{"formula": "monoclinic GdVO2(SeO3)2", "sg": "P21/m, #11", "xc": "r2SCAN meta-GGA", "formation energy [eV per atom]": -2.0}
{"formula": "Pd2Se3", "sg": "C2/m", "xc": "r2SCAN meta-GGA", "formation energy [eV per atom]": -0.3}